Compound; Symmetry; Theory; Remark; First-shell ⟨d⟩ at the O site [angstrom]
BiTaO₄; C2/m, no. 12; r2SCAN+D3(BJ); doubtful: the result may have an error that comes from the set-up or the analysis; 2.141